TiNb2CN2 in P3m1 (+1.2% uniaxial strain along [11-20]) was studied in SevenNet-l3i5 (machine-learned potential), where its E$_{strained}$ − E$_{unstrained}$ equals 1.295 meV/atom and its stress along the uniaxial loading direction (positive for tension) equals 3.212 GPa.
HgSnCO in No. 160 (shear strain of +5.4% between the [1-100] and [0001] directions) was studied in WC, where its E$_{strained}$ − E$_{unstrained}$ equals 5.125 meV/atom and its shear stress equals 1.837 GPa.